First-principles data

| Formula | Space group | System | Method | Remark | ²⁷Al isotropic hyperfine coupling constant [MHz] | Axial part b of the aluminum-27 hyperfine interaction (A∥ = A_iso + 2b) [MHz] |
|---|---|---|---|---|---|---|
| wurtzite aluminum nitride | P6₃mc | lithium-for-aluminum substitution (Li(Al)), charge 0, spin 1, about Cs symmetry, nucleus: Al with 4 N at 1.87 to 1.89 Å, 1.89 Å from the atom with the most spin | r2SCAN on HSE06 geometries | the isotropic part lacks core polarization | -12.2 | 0.41 |
| alpha-alumina | - | zirconium–carbon complex (Zr(Al)–C(Al)), charge +1, spin 1/2, about C3 symmetry, nucleus: Al with 6 O at 1.84 to 1.96 Å, 2.96 Å from the atom with the most spin, mean of 3 alike | HSE06 | this charge is never the stable one; the isotropic part lacks core polarization | 5.46 | 0.94 |